With r2SCAN, we obtain for Al3ScYSi2 (Cm, no. 8) a ⟨q_Bader⟩(Y) of 1.46 e, a ⟨q_Bader⟩(Sc) of 1.44 e, a ⟨q_Bader⟩(Al) of 0.34 e and a ⟨q_Bader⟩(Si) of -1.95 e.